Computed values

Compound & Space group & Case & Method & Electronic DOS in a window of about ±0.4 eV centered on the Fermi energy [states/eV per atom] & Near-E_F spin polarization [%] & Total spin moment m_s of the cell [Bohr magnetons] & Maximum site-projected spin moment [Bohr magnetons] \\
\hline
Sr2MnPt3Si4 & C222, No. 21 & Co on the Pt site (Co_Pt) (4-fold site), 1 of 9 replaced & r2SCAN+rVV10 & 0.472 & -7.58 & 11.35 & 3.635 \\